As2Se3 (C2/m), (001) surface, ending in As over Se by r²SCAN+rVV10 => As surface-atom displacement along the outward normal, referenced to the slab center -0.12 Å
simple cubic Sb(210) surface, outermost layer Sb, subsurface Sb by r²SCAN+rVV10 => Sb surface-atom displacement along the outward normal, referenced to the slab center -0.11 Å
Cu2MgGeSe4(001) surface (I-42m, no. 121), outermost layer a half-occupied layer of Cu, subsurface 2 Se by r2SCAN meta-GGA => Cu surface-atom displacement along the outward normal, referenced to the slab center -1.13 Å
TiP-type HfP(10-10) surface, outermost layer P (out of Hf2P), subsurface 2 Hf (out of Hf2P) and 2 P by r2SCAN meta-GGA => P surface-atom displacement along the outward normal, referenced to the slab center -0.17 Å
Sr3Cr2MoO9(10-10) surface (P-3m1, no. 164), outermost layer a half-occupied layer of O, subsurface SrCrO, 2 O and SrMoO by r²SCAN+U => O surface-atom displacement along the outward normal, referenced to the slab center 0.35 Å
CoPd3Cu2 (P4/mmm), (103) surface, ending in CoPd3Cu2 over CoPd3Cu2 by r2SCAN meta-GGA => Pd surface-atom displacement along the outward normal, referenced to the slab center 0.02 Å, Cu surface-atom displacement along the outward normal, referenced to the slab center -0.05 Å, Co surface-atom displacement along the outward normal, referenced to the slab center -0.15 Å
SrCo2GeN(112) surface (Cmcm, no. 63), outermost layer Co, subsurface Ge by r2SCAN meta-GGA => Co surface-atom displacement along the outward normal, referenced to the slab center -0.29 Å
Sr11In3Ga4(110) surface (Fm-3m, no. 225), outermost layer 2 In, subsurface 2 Sr and 4 Sr by r2SCAN meta-GGA => In surface-atom displacement along the outward normal, referenced to the slab center -0.64 Å
Ca5Al2Bi6(010) surface (Pbam, no. 55), outermost layer Ca, subsurface Bi by r²SCAN+rVV10 => Ca surface-atom displacement along the outward normal, referenced to the slab center -0.44 Å
Sr6TaO8(110) surface (Fm-3m, no. 225), outermost layer a half-occupied layer of Sr, subsurface 2 O by r2SCAN meta-GGA => Sr surface-atom displacement along the outward normal, referenced to the slab center -0.23 Å
hcp Y (P63/mmc), (10-11) surface, ending in Y over Y by r2SCAN meta-GGA => Y surface-atom displacement along the outward normal, referenced to the slab center -0.09 Å
orthorhombic Cu3AsS4(010) surface, outermost layer Cu2S2, subsurface CuAsS2 by r2SCAN meta-GGA => Cu surface-atom displacement along the outward normal, referenced to the slab center -0.56 Å, S surface-atom displacement along the outward normal, referenced to the slab center 0.04 Å
TiPt8(110) surface (I4/mmm, no. 139), outermost layer 3 Pt, subsurface TiPt2 by r2SCAN meta-GGA => Pt surface-atom displacement along the outward normal, referenced to the slab center -0.06 Å
HfBe (Cmcm), (110) surface, ending in Hf over Be by r2SCAN meta-GGA => Hf surface-atom displacement along the outward normal, referenced to the slab center -0.27 Å
Nd3TaO7(011) surface (C222_1, no. 20), outermost layer O, subsurface O, O and 2 O by r2SCAN meta-GGA => O surface-atom displacement along the outward normal, referenced to the slab center -0.07 Å
TaH(110) surface (Cccm, no. 66), outermost layer a half-occupied layer of TaH2, subsurface Ta by r2SCAN meta-GGA => H surface-atom displacement along the outward normal, referenced to the slab center 0.17 Å, Ta surface-atom displacement along the outward normal, referenced to the slab center -0.32 Å
WP2 (Cmc21), (010) surface, ending in P over W by r2SCAN meta-GGA => P surface-atom displacement along the outward normal, referenced to the slab center 0.04 Å
SnF4(100) surface (I4_1/amd, no. 141), outermost layer F, subsurface SnF2 by r2SCAN meta-GGA => F surface-atom displacement along the outward normal, referenced to the slab center -0.21 Å
Ca3Au3In(001) surface (Pnma, no. 62), outermost layer CaAu, subsurface Au by r2SCAN meta-GGA => Au surface-atom displacement along the outward normal, referenced to the slab center -0.04 Å, Ca surface-atom displacement along the outward normal, referenced to the slab center -0.17 Å
beta-NiC2O4(011) surface, outermost layer O, subsurface O and C by r²SCAN+U => O surface-atom displacement along the outward normal, referenced to the slab center -0.05 Å
In2SbAs(001) surface (I-42d, no. 122), outermost layer a half-occupied layer of In, subsurface SbAs by r²SCAN+rVV10 => In surface-atom displacement along the outward normal, referenced to the slab center -1.30 Å
BaRh2Si2 (P21/c), (001) surface, ending in Si over Rh and Si by r2SCAN meta-GGA => Si surface-atom displacement along the outward normal, referenced to the slab center 0.03 Å
BaMg2Si2O7(11-2) surface (C2/c, no. 15), outermost layer Ba, subsurface BaO and 4 O by r2SCAN meta-GGA => Ba surface-atom displacement along the outward normal, referenced to the slab center -0.42 Å
Mg2V4O9 (C2/c), (10-1) surface, ending in 2 O over O by r2SCAN meta-GGA => O surface-atom displacement along the outward normal, referenced to the slab center -0.03 Å
MgFe2O4(100) surface (Cmcm, no. 63), outermost layer MgFe2O4, subsurface MgFe2O4 by r²SCAN+U => Mg surface-atom displacement along the outward normal, referenced to the slab center -0.20 Å, Fe surface-atom displacement along the outward normal, referenced to the slab center -0.11 Å
alpha-MnMoO4-type CrVO4 (C2/m), (010) surface, ending in 2 O (out of 6 O) over Cr, half a plane of V, 4 O (out of 6 O) and Cr2V2O4 by r²SCAN+U => O surface-atom displacement along the outward normal, referenced to the slab center 0.02 Å
PtS-type PtO(100) surface, outermost layer a half-occupied layer of PtO2, subsurface Pt by r2SCAN meta-GGA => Pt surface-atom displacement along the outward normal, referenced to the slab center -0.16 Å, O surface-atom displacement along the outward normal, referenced to the slab center -0.09 Å
V12O29 (C2/m), (100) surface, ending in half a plane of O over O and O by r2SCAN meta-GGA => O surface-atom displacement along the outward normal, referenced to the slab center 0.13 Å
YIrIn5 (P4/mmm), (001) surface, ending in half a plane of Ir over 2 In by r2SCAN meta-GGA => Ir surface-atom displacement along the outward normal, referenced to the slab center -0.92 Å
Cr2(SO4)3(01-12) surface (R-3, no. 148), outermost layer O, subsurface O and O by r²SCAN+U => O surface-atom displacement along the outward normal, referenced to the slab center 0.06 Å
cotunnite-type PbBr2 (Pnma), (100) surface, ending in Br over Pb and Br by r²SCAN+rVV10 => Br surface-atom displacement along the outward normal, referenced to the slab center 0.32 Å
rock-salt TiC (Fm-3m), (111) surface, ending in half a plane of C over Ti by r2SCAN meta-GGA => C surface-atom displacement along the outward normal, referenced to the slab center -0.23 Å